PBEsol gives AuZn (P-6m2, no. 187) (remark: without LO-TO splitting) a top zone-centre optical mode of 163 cm-1.